DFT results

* intermetallic Mg₄RhPd₂Ag (R3̄m): SCAN+rVV10 (remark: doubtful: it includes the strain energy of another functional's geometry) formation energy -0.59 eV/atom